First-principles data

r2SCAN run on gallium nitride, Li–B defect pair (Li_Ga–B_Ga), charge -1, C1 symmetry, local vibrational mode: the 4th highest of 9, in a phonon gap (remark: its lab check passed, but had no case like this) finished: Δω_harm (¹¹B→¹⁰B at defect B) = 2.7 cm-1
r2SCAN run on tetragonal rutile tin dioxide, O-site C (C_O), charge -1, C2v symmetry, local vibrational mode: the only one, mainly a stretch of Sn-C (remark: its lab check passed, but had no case like this) finished: harmonic isotope shift ν(¹³C) − ν(¹²C) for substitution of the defect C atom = -31.8 cm-1
r2SCAN run on HZO (Pc), H–W defect pair (Hᵢ–W_Hf), polar orthorhombic phase, Hf and Zr in alternate (001) planes, charge 0, C1 symmetry, local vibrational mode: the 3rd highest of 3 finished: H→D isotope shift of the defect's harmonic vibrational frequency = -328.7 cm-1, ν(H)/ν(D) (harmonic, H → D at the defect) = 1.374
r2SCAN run on 4H-silicon carbide, defect pair of Si-site vanadium and C on the Si site, 4H polytype, charge 0, C1 symmetry, local vibrational mode: the 4th highest of 6, mostly of atoms other than the defect's C, in a phonon gap (remark: its lab check passed, but had no case like this) finished: harmonic isotope shift ν(¹³C) − ν(¹²C) for substitution of the defect C atom = -1.6 cm-1
r2SCAN run on indium phosphide, vacancy–Si defect pair (V_P–Si_In), charge 0, Cs symmetry, local vibrational mode: the 3rd highest of 6 (remark: may lie within the host's longitudinal optical band) finished: Δω_harm (²⁸Si→³⁰Si at defect Si) = -2.2 cm-1
r2SCAN run on aluminum nitride, N–B defect pair (Nᵢ–B_Al), charge +1, Cs symmetry, local vibrational mode: the highest of 2, mainly a stretch of N-N (remark: the ground state's spin is unsure) finished: harmonic ¹⁴N → ¹⁵N isotope shift for the defect N atom = -25.0 cm-1, harmonic isotopic shift on substituting ¹⁵N for ¹⁴N at a site 1.28 Å from the defect's N = -23.8 cm-1
r2SCAN run on cubic boron arsenide, H at an interstitial site (Hᵢ), charge 0, C3v symmetry, local vibrational mode: the 3rd highest of 4, mostly of atoms other than the defect's H, in a phonon gap (remark: its lab check passed, but had no case like this; less sure, as it changed much with one k-point) finished: H→D isotope shift of the defect's harmonic vibrational frequency = -8.7 cm-1, ν(H)/ν(D) (harmonic, H → D at the defect) = 1.015
r2SCAN run on A-type lanthanum oxide, Si–N defect pair (Si_La–N_O), charge +3, at a 4-fold site of O, C1 symmetry, local vibrational mode: the highest of 5, mainly a stretch of O-N (remark: its lab check passed, but had no case like this) finished: harmonic ¹⁴N → ¹⁵N isotope shift for the defect N atom = -20.0 cm-1, harmonic isotopic shift on replacing ¹⁶O with ¹⁸O at a site 1.37 Å from the defect's N = -25.9 cm-1
r2SCAN run on alpha-quartz GeO2 (P3121), Al on Ge's site next to Si on Ge's site, charge -1, C1 symmetry, local vibrational mode: the 9th highest of 11, in a phonon gap (remark: its lab check passed, but had no case like this) finished: Δω_harm (²⁸Si→³⁰Si at defect Si) = -1.5 cm-1
r2SCAN run on diamond-cubic Ge (Fd-3m), N on Ge's site next to interstitial F, at the measured lattice, charge 0, C1 but nearly Cs symmetry, local vibrational mode: the 3rd highest of 4 (remark: the structure may be metastable in r2SCAN) finished: harmonic ¹⁴N → ¹⁵N isotope shift for the defect N atom = -15.9 cm-1
r2SCAN run on hafnium oxide (Pca2₁), O–O defect pair (Oᵢ–Oᵢ), charge +2, at a 3-fold site of O, C1 symmetry, local vibrational mode: the 3rd highest of 3, mainly a stretch of O-O (remark: its lab check passed, but had no case like this) finished: harmonic ν̃(¹⁸O) − ν̃(¹⁶O) with a nearby O and the O with the shortest nearest-neighbour distance of the defect's 3 both substituted = -22.7 cm-1, Δω_harm (¹⁶O → ¹⁸O, one O at 1.48 Å from the defect O) = -22.5 cm-1
r2SCAN run on 2H-WSe2 (P63/mmc), N on Se's site next to O on Se's site, 2H polytype, at the measured lattice, charge -1, C3v symmetry, local vibrational mode: the 2nd highest of 5, 2-fold degenerate finished: harmonic ¹⁴N → ¹⁵N isotope shift for the defect N atom = -17.8 cm-1
r2SCAN run on gallium arsenide, vacancy–Si defect pair (V_As–Si_As), charge 0, C1 symmetry, local vibrational mode: the 3rd highest of 3, mainly a stretch of Ga-Si finished: Δω_harm (²⁸Si→³⁰Si at defect Si) = -8.5 cm-1
r2SCAN run on bixbyite indium oxide, In-site Na (Na_In), charge 0, C2 symmetry, local vibrational mode: the only one, mainly a stretch of O-O (remark: its lab check passed, but had no case like this) finished: isotopic shift in harmonic frequency when the defect's ¹⁶O is replaced by ¹⁸O = -22.6 cm-1, Δω_harm (¹⁶O → ¹⁸O, one O at 1.51 Å from the defect O) = -22.4 cm-1
r2SCAN run on zinc selenide, N–Al defect pair (N_Se–Al_Zn), charge 0, C3v symmetry, local vibrational mode: the 3rd highest of 4 finished: harmonic ¹⁴N → ¹⁵N isotope shift for the defect N atom = -2.0 cm-1